Simulation summary

We ran r2SCAN on ZrFe2B2 (I4/mmm) and found that its resistivity times mean free path along worst axis is 16.8 ×10⁻¹⁶ Ω m² and its spin polarisation of current is 45 %.

We ran r²SCAN+U on strontium iron americium oxide (SrFe4Am3O12) (Pm) and found that its resistivity times mean free path along worst axis is 452 ×10⁻¹⁶ Ω m² and its spin polarisation of current is 100 %.

We ran r2SCAN on Sc4AuIn3 intermetallic (P4/mmm) and found that its resistivity times mean free path along worst axis is 19.2 ×10⁻¹⁶ Ω m².

When TiInBi (Fddd) is calculated with r2SCAN, the resistivity times mean free path along worst axis is 37.3 ×10⁻¹⁶ Ω m².